Computed values

PET-OMAD-S (machine-learned potential) predicts that Ga4AlSb5 (I-4, no. 82) has a bulk modulus of 49 GPa. PET-OMat-S (machine-learned potential) predicts that LaPtAuAl5 (Imm2, no. 44) has a bulk modulus of 93 GPa. PBEsol predicts that Y2HfN3 (P-3m1, no. 164) has a bulk modulus of 206 GPa. PBEsol gives Pb3ZnSTe3 (Amm2) a bulk modulus of 36 GPa. PBEsol predicts that Mg6Ga2N (Fm-3m, no. 225) has a bulk modulus of 56 GPa. PET-OMat-S (machine-learned potential) gives V4AlSe8 (F-43m) a bulk modulus of 53 GPa. PET-OMat-S (machine-learned potential) gives Hf2Co2Zn (Immm) a bulk modulus of 147 GPa. MACE-MPA-0 (machine-learned potential) gives SrMg3La2 (P4/mmm, no. 123) a bulk modulus of 32 GPa.